Simulation summary

[PBEsol+U] copper tin fluoride (CuSnF₆) (space group P-1, triclinic): electronic permittivity = 2.47, ionic permittivity = 3.34, refractive index = 1.57, birefringence = 0.050, reflectance below the gap = 0.049, electronic polarisability = 8.41 Å³ per formula unit
[r²SCAN] intermetallic Ta₆Zn₇ (space group R-3m, rhombohedral): rms displacement at 298 K (Ta, c) = 0.057 Å, rms displacement at 298 K (Ta, perpendicular to c) = 0.059 Å, rms displacement at 298 K (Zn, c) = 0.073 Å, rms displacement at 298 K (Zn, perpendicular to c) = 0.067 Å
[r²SCAN + spin-orbit coupling] Sr₂GeTe₂S₂ (space group P2₁/m, monoclinic) (remark: The undoped crystal's own electrons and holes change the coefficient by 10 μV/K or more up to 10¹⁸ per cm³ at 600 K and up to 10¹⁹ at 900 K, and the second set's often at heavier doping and lower temperature too. Those values hang on the gap, and on giving electrons and holes the same relaxation time. r2SCAN usually makes a gap too narrow. HSE06 gives these bands a gap of 0.99 eV): undoped Seebeck coefficient (best conducting, 300 K) = -803 μV/K, undoped Seebeck coefficient (best conducting, 600 K) = -504 μV/K, undoped Seebeck coefficient (best conducting, 900 K) = -401 μV/K, undoped Seebeck coefficient (second, 300 K) = 646 μV/K, undoped Seebeck coefficient (second, 600 K) = 346 μV/K, undoped Seebeck coefficient (second, 900 K) = 244 μV/K
[HSE06 + spin-orbit coupling] Na2MgAlF7 (space group Imma), electrons: Seebeck coefficient at 600 K (doping 1e+18 per cm³) = -512 μV/K, Seebeck coefficient at 600 K (doping 1e+19 per cm³) = -315 μV/K, Seebeck coefficient at 600 K (doping 1e+20 per cm³) = -137 μV/K
[r²SCAN] bismuth zinc palladium oxide (Bi₂ZnPdO₆) (space group R3, rhombohedral): refractive indices for light polarised (across c) = 2.950, refractive indices for light polarised (along c) = 2.820
[r²SCAN] Sr₄GeN₄ (space group P2₁/c, monoclinic), at 300 K: median free path (heat carriers) = 29 nm, median speed (heat carriers) = 2.7 km/s, median lifetime (heat carriers) = 8.2 ps
[r²SCAN] Ba₂Gd(CO₃)₂F₃ (space group Pbcn, orthorhombic), at 300 K: lattice thermal conductivity (a) = 1.5 W/(m K), lattice thermal conductivity (b) = 1.6 W/(m K), lattice thermal conductivity (c) = 1.6 W/(m K)
[r²SCAN] GaTiSbO₆ (space group P4₂nm, tetragonal): elastic constant (C11) = 284 GPa, elastic constant (C12) = 180 GPa, elastic constant (C13) = 160 GPa, elastic constant (C33) = 461 GPa, elastic constant (C44) = 117 GPa, elastic constant (C66) = 216 GPa